W_Si substitutional defect at the Σ11 (113) symmetric [1-10]-tilt grain boundary in fluorite NiSi2, ground-state solute position, one solute per 0.72 nm² of boundary by r²SCAN -> solute-to-nearest-Si distance for the W solute 2.43 angstrom, solute-to-nearest-Ni distance for the W solute 2.53 angstrom, Bader charge of the W solute 0.63 e, Hirshfeld spin moment of the W solute 0.00 Bohr magnetons, Voronoi cell volume of the W solute 14.8 Å3